compound; symmetry; case; method; mean initial-state E_B(Si 2p3/2) [eV]; initial-state ΔE_B of Si 2p3/2 (max − min over sites) [eV]
KSi2P3; C2/c; element: Si; r2SCAN, initial state alone; 99.42; 0.50